Calculated properties

formula; space group; system; functional; remark; C defect site moment along the supercell's total magnetic moment [μ_B]
RhAl; Pm-3m; off-center C on Al's site; PBEsol; it's magnetic in only some functionals; 0.00